Calculated properties

According to HSE, a defect pair of substitutional arsenic on the silicon site and substitutional magnesium on the silicon site (As_Si–Mg_Si) in alpha-quartz silica (space group P3₂21, trigonal) (most favourable atomic arrangement for each defect charge) (remark: not checked against measurements) has a formation energy change ΔE_form at the VBM for defect charge -1 and a -1.5% hydrostatic change in cell volume of 39 meV, a formation energy change ΔE_form at the VBM for defect charge -1 and a +1.5% hydrostatic change in cell volume of -38 meV, an E_form(ε_biax = -2%) − E_form(ε_biax = 0), (001) plane, q = -1, EF = EV of 120 meV, an E_form(ε_biax = +2%) − E_form(ε_biax = 0), (001) plane, q = -1, EF = EV of -131 meV, a change in defect formation energy at -1% strain under uniaxial stress along [100] for charge state -1, most favorable orientation, Fermi level at the VBM of -13 meV and a change in defect formation energy at +1% strain under uniaxial stress along [100] for charge state -1, most favorable orientation, Fermi level at the VBM of -68 meV.